Simulation summary

We ran optB88-vdW//r²SCAN+rVV10 on Si2Cl6 adsorbed on a full inhibitor layer of aniline (bound by aniline → C6H6N* + ½ H2; 5.4 per nm²), less one molecule per cell, on clean Cu(111) (surface cell area 1.48 nm²) (remark: not checked against measurements) and found that its molecular adsorption energy (negative if bound) is -0.52 eV.
We ran transition-state theory on optB88-vdW//r²SCAN+rVV10 on the reaction HfCp(NMe2)3 → Hf(NMe2)3* + C5H5* (HfCp(NMe2)3 = (cyclopentadienyl)tris(dimethylamido)hafnium) on bare NiAl(110) (0.92 nm² cell, gas at 10 Pa) (remark: r2SCAN+rVV10 missed its lab check on sticking probabilities; a lower path may exist; crowded by its periodic images; with estimated vibrations) and found that its log10 of the rate constant of the reaction from the adsorbed state in s⁻¹ (250 °C) is -5.6.
We ran transition-state theory on r²SCAN+rVV10 on tetrakis(dimethylamido)hafnium adsorbed on a full inhibitor layer of (diethylamino)trimethylsilane (bound by SiMe3(NEt2) → SiC7H18N* + ½ H2; 1.9 per nm²), less one molecule per cell, on clean Ru(0001) (surface cell area 1.57 nm²) (remark: not checked against measurements; the inhibitors move aside, over an unknown barrier; with estimated vibrations) and found that its Arrhenius activation energy of molecular desorption (250 °C) is 3.47 eV, its log10 of the prefactor of molecular desorption in s⁻¹ (250 °C) is 23.6, its log10 of the rate constant of molecular desorption in s⁻¹ (150 °C) is -17.7, its log10 of the rate constant of molecular desorption in s⁻¹ (250 °C) is -9.8 and its log10 of the rate constant of molecular desorption in s⁻¹ (350 °C) is -4.5.
When tricarbonyl(1,3-cyclohexadiene)ruthenium adsorbed on a full inhibitor layer of acetic acid (bound by AcOH + NH2* → C2H3O2* + NH3; 4.3 per nm²) on amorphous Si<sub>3</sub>N<sub>4</sub> with 4.3×10¹⁴ cm⁻² NH<sub>2</sub> and 4.3×10¹⁴ cm⁻² NH (surface cell area 1.16 nm²) is calculated with rev-vdW-DF2//r²SCAN+rVV10 (remark: not checked against measurements; one patch of a glass that a learned potential made; the slab has a lower form), the molecular adsorption energy (negative if bound) is -0.63 eV.